DFT results

S at the Σ5 symmetric tilt GB in bcc W with boundary plane (310) and tilt axis [001], 1.26 solutes per nm² of boundary; RPBE (remark: the same calculation in r2SCAN missed its lab check); solute segregation energy from its most stable site in bulk W to the most favourable segregation site (negative for exothermic segregation): -2.58 eV